DFT results

We ran DFT-PBE on a two-dimensional structure of ordered Sc2Se0.5S2.5 (remark: doubtful) and found that its electron affinity χ is 5.21 eV.